According to r²SCAN+U, Ba2CuUO6 (I4/mmm, no. 139) has a magnetic moment of 0.00 μB/atom.
According to r²SCAN, Ni2Pt6B (Fm-3m, no. 225) has a maximum sphere-projected spin moment of 1.18 μ_B.
At the r²SCAN level, Ag2Au5Zn5 (C2/m, no. 12) shows an interband imaginary permittivity ε″ at 3 eV of 6.4 and an interband imaginary permittivity ε″ at 5 eV of 4.1.
At the r²SCAN+rVV10 level, SrY3Se4 (Cmmm) shows a distance between the nearest yttrium and selenium atoms of 2.86 Å and a distance between the nearest strontium and selenium atoms of 2.98 Å.
According to r²SCAN, Sr3CaRe2N6 (P-3m1, no. 164) has an average volume per atom of 18.9 A^3/atom.
At the r²SCAN+SOC level, Na3In2CrO6 (C2/m, no. 12) shows a magnetic anisotropy constant K of 0.042 MJ/m³ and a magnetocrystalline anisotropy energy of 0.037 meV per magnetic atom.
At the r²SCAN level, NaCa2PuO6 (P21/c, no. 14) shows a m*_DOS (electrons) of 7.4 m_e, an electron effective density of states (Nc) at room temperature of 5.1e+20 cm^-3, an energy of the next same-spin conduction band above the lowest conduction band of 0.00 eV, a spin splitting between the conduction band edges of 0.15 eV, a mh* of 3.8 m_e and a hole DOS effective mass of 5.1 m_e.
At the r²SCAN level, Sc3Rh2Ir (P-3m1, no. 164) shows a Sc 3d electron count per atom (filled states) of 1.8, an EF-referenced center of mass of the occupied Sc 3d partial DOS of -2.81 eV, a Rh 4d electron count per atom (filled states) of 8.4, an EF-referenced center of mass of the occupied Rh 4d partial DOS of -2.91 eV, an Ir 5d electron count per atom (filled states) of 8.1 and an EF-referenced center of mass of the occupied Ir 5d partial DOS of -3.10 eV.